Computed values

Ru2TiGe (Fm-3m), start: HSE06 by G0W0@HSE06 → lowest direct HSE06+G0W0 bandgap 0.77 eV, Eg^dir − Eg (HSE06+G0W0) 0.42 eV